AM05 run on trigonal Ag2ZnSiH8 (P3m1, trigonal) finished: calculated bandgap energy = 0.00 eV
DFT (PBEsol) run on rhombohedral PbRuP2 (R3m, rhombohedral) finished: DOS near EF (about ±0.2 eV) = 0.670 states/eV per atom, mean Fermi velocity ⟨vF⟩ = 4.544 10⁵ m/s